Formula; Space group; Case; Theory; Remark; Result
petedunnite (CaZnSi2O6); -; (110) surface, outermost layer O, subsurface Zn; r²SCAN; -; perpendicular relaxation of the outermost oxygen atoms away from the slab's central plane 0.02 Å
Cu2HgSiTe3Se; Cm; vacancy on the Se sublattice; HSE06; -; "(-1/0) defect level above the top of the valence band 0.67 eV; (-1/0) defect level below the bottom of the conduction band 0.04 eV"
Pb2ZrTiO6; P4mm; N replacing O, site 4d at 0.26 0.26 0.35, in the growth that favours it most; r²SCAN with HSE06 band edges; -; midgap formation energy 2.70 eV
PdSn3 (100); Cmce; outermost layer 2 Sn, subsurface Pd; r²SCAN; -; perpendicular relaxation of the outermost tin atoms away from the slab's central plane 0.21 Å
ZrCu12; I4/mmm; paired Cu-on-Zr and Zr-on-Cu antisites, charge: 0; r²SCAN; -; formation energy of a close antisite pair 1.98 eV
BaSi2O2N2; Pbcn; O vacancy; r²SCAN with HSE06 band edges; further charges may be stable; "number of unpaired spins in charge state +2 0.00; number of unpaired spins in charge state +1 1; number of unpaired spins in charge state 0 0.00"
CaLa5Y6; C2/m; (001) surface, ending in half a plane of CaLa2 over 3 Y; r²SCAN; -; half the trace of the surface stress tensor (tensile positive) 0.3 N/m
MgGa2SiAs4 (001); I-42m; outermost layer a half-occupied layer of Ga, subsurface 2 As, from the bulk band edges; r²SCAN; -; E_vac − E_VBM 5.09 eV
RbDyGe2I8; P-1; -; r²SCAN+rVV10; -; "nearest-neighbour Ge–I distance 2.69 Å; nearest-neighbour Dy–I distance 2.97 Å; nearest-neighbour Rb–I distance 3.53 Å"
ordered ferroelectric HfZrO4; -; Zn interstitial migration, neutral charge state; r²SCAN; -; "migration barrier along [1 0 0] 1.67 eV; upper bound to the energy barrier for 2D migration in the (0 1 0) plane 1.84 eV; upper-bound migration barrier for 3D percolation 2.11 eV"
Na2ZrCl6; R-3; -; r²SCAN+rVV10; -; "E_exf 9.7 meV/Å^2; exfoliation energy 43 meV atom⁻¹; single-layer ionization energy (IE) 8.56 eV; electron affinity of the monolayer 4.26 eV; single-layer thickness (outermost atoms, center to center) 2.84 Å"
Y2O2Te; I4/mmm; F replacing O; HSE06; -; "(0/+1) defect level above the top of the valence band 1.60 eV; (0/+1) defect level below the bottom of the conduction band 0.05 eV"